BaAg2Ga3 (P6/mmm, no. 191) was studied in DFT-PBEsol, where its out-of-plane (c-axis) ρλ product equals 12.94 10⁻¹⁶ Ω m², its isotropic Poisson ratio (VRH) equals 0.290, its aggregate compressional wave velocity VP equals 3.813 km/s, its transverse acoustic velocity vT in polycrystalline form equals 2.074 km/s and its Debye temperature from elastic constants equals 250.6 K.

Within DFT-PBEsol, hexagonal diamond Sn (P6_3/mmc, no. 194) (-0.5% equibiaxial strain in (0001)) is found to have a density of electronic states g(E) within roughly 0.2 eV on either side of the Fermi level of 0.054 states/eV per atom, an E_strain of 0.742 meV per atom and an average in-plane normal stress (+ tensile, − compressive) of -0.479 GPa.